tetragonal TaNiAl2 (I-4m2), -4.5% [001] uniaxial strain, lateral dimensions fixed | EAM (force field) (remark: doubtful: it relaxed to a cell whose proportions differ from the given one's by over 8%) | energy relative to the unstrained structure: 16.60 meV per atom | applied uniaxial stress (σ > 0 for tension): -8.078 GPa
cubic CdHF (F-43m) | HSE06@PBE | calculated minimum direct energy gap: 3.444 eV
monoclinic CSi7 (Pm), -1.5% uniaxial strain parallel to [100] | GFN1-xTB (tight binding) | density of electronic states g(E) within roughly 0.2 eV on either side of the Fermi level: 0.038 states/eV per atom | energy relative to the unstrained structure: 2.442 meV per atom | applied uniaxial stress (σ > 0 for tension): -2.774 GPa
Bi3SbSe6 (R3m) | PET-MAD-S 1.6+D3(BJ) (machine-learned potential) | ΔHf: -0.41 eV atom⁻¹
trigonal Ru3Co6Cu5 (P3m1) | PET-OMat-S (machine-learned potential) (remark: without LO-TO splitting) | highest optical phonon frequency at Γ: 282 cm^-1
hexagonal LaIr3GeSi (P-6m2) | PET-OMat-S (machine-learned potential) | cell volume per atom: 17.6 Å^3/atom
monoclinic MgPbGe2N4 (Cm), at p = 2.5 GPa | PBE | a: 9.169 Å | b-axis length: 5.629 Å | cell parameter along the c axis: 5.225 Å | calculated density: 6.419 g/cm^3 | average nearest-neighbour interatomic distance: 1.934 Å | shortest center-to-vertex distance in the Pb coordination polyhedron: 2.309 Å
rhombohedral Mo3C2P (R32), (0001) plane strained biaxially by +1% | PBE | a: 5.332 Å | cell parameter along the c axis: 8.793 Å | calculated density: 7.891 g/cm^3 | average nearest-neighbour interatomic distance: 2.251 Å | shortest center-to-vertex distance in the P coordination polyhedron: 2.345 Å | largest P–ligand distance in the first coordination shell: 2.345 Å
orthorhombic BiOBr (Pnma), (001)-plane biaxial strain: +2.25%, cell clamped out of plane | r²SCAN | conduction-band effective mass: 0.62 m_0
tetragonal CdCoO2 (P-4m2) | PET-OMat-S (machine-learned potential) (remark: not the ground state) | B0: 109 GPa
rhombohedral InBSbAs (R3m) | PBE | cell volume per atom: 21.8 Å^3/atom
orthorhombic In2GaN2As (Imm2) | PET-OMAD-S+D3(BJ) (machine-learned potential) | B0: 110 GPa